First-principles data

Q: What does rev-vdW-DF2 give for the reaction Ta(NH)I* → TaI* + NH* on N-terminated ε-TaN(10-11) (remark: the saddle has no imaginary mode on a rigid slab)?
A: The Ta-N bond length in the transition state (breaking bond) is 3.21 Å, the net QTAIM charge on the adsorbate in the transition state is -0.35 e and the ΔE_ZPE‡ for the forward reaction is -0.02 eV.